PBEsol gives CuAuIn4 (P4/mmm) a wavenumber of the lowest-lying optical phonon at the Brillouin zone centre (negative if imaginary) of 67.19 cm^-1, an e-ph resistivity at 300 K (I ∥ ab) of 6.626 μΩ·cm, a c-axis ρ_e-ph at 300 K of 6.925 μΩ·cm, a total EPC strength λ of 0.331 and an electron MFP at 300 K of 17.20 nm.
r2SCAN predicts that Ba1 N2 Sn1 (P4/nmm) (on the lattice of BaTiN2) has a wavenumber of the lowest-lying optical phonon at the Brillouin zone centre (negative if imaginary) of 94.02 cm^-1.
HSE06 predicts that Ca1 Pd2 Zn2 (I4/mmm) has a wavenumber of the lowest-lying optical phonon at the Brillouin zone centre (negative if imaginary) of 75.58 cm^-1.
PBEsol gives MgCd3O4 (P-4m2) a wavenumber of the lowest-lying optical phonon at the Brillouin zone centre (negative if imaginary) of 60.20 cm^-1, a κ_l,avg (300 K) of 12.12 W m⁻¹ K⁻¹, a κ_ph(300 K) perpendicular to the c axis of 14.15 W m⁻¹ K⁻¹, a lattice thermal conductivity parallel to c (300 K) of 8.050 W m⁻¹ K⁻¹ and a lattice thermal conductivity (κ_xx + κ_yy + κ_zz)/3 at 300 K with one isotope per element of 12.55 W m⁻¹ K⁻¹.
MACE-MPA-0 (machine-learned potential) gives In1 Sc8 Zn1 Zr2 (I4/mmm) a wavenumber of the lowest-lying optical phonon at the Brillouin zone centre (negative if imaginary) of 66.81 cm^-1.
PET-MAD-S 1.6 (machine-learned potential) gives Ag3 Cu1 Se6 Si2 (P1) (at 1 GPa) a wavenumber of the lowest-lying optical phonon at the Brillouin zone centre (negative if imaginary) of 22.34 cm^-1.
PBEsol gives Au4 Ga2 La5 Y1 (I4mm) a wavenumber of the lowest-lying optical phonon at the Brillouin zone centre (negative if imaginary) of 27.62 cm^-1.
LDA predicts that Bi2 Mg1 (I4122) has a wavenumber of the lowest-lying optical phonon at the Brillouin zone centre (negative if imaginary) of 22.08 cm^-1.